DFT results

crystal, symmetry, system, functional, result
Ti6Sn2P, #189, -, r²SCAN, elongation of the Wulff shape 1.04; flatness of the equilibrium crystal shape 1; Wulff area ratio A_{hkl}/A_total for the dominant form 44.4 %; weighted surface energy of the Wulff shape 1.84 J/m²; formation energy of a 5 nm nanoparticle -0.422 eV per atom; sphericity of the Wulff shape 0.97
ZnNiP2O7, P21/c, "neutral O vacancy, O-rich", r²SCAN+U, ΔE_f 4.4 eV